| compound | space group | system | method | remark | result |
|---|---|---|---|---|---|
| Ta₃W₂Mo₃(010) slab | Immm | 11.2 Å thick film | TASK | doubtful | DOS within ~0.2 eV of EF 0.542 states/eV per atom |
| NiCu2 | P-3m1 | (0001) surface, 18.4 Å film | WC | - | DOS within ~0.2 eV of EF 0.609 states/eV per atom |
| Au₃Cu | R3̄m | - | WC | - | DOS within ~0.2 eV of EF 0.283 states/eV per atom; avg. Fermi velocity vF 12.13 10⁵ m/s |
| CaPd₂Sn(100) slab | Pna2₁ | 3.7 Å thick film | HSE | - | DOS within ~0.2 eV of EF 0.448 states/eV per atom |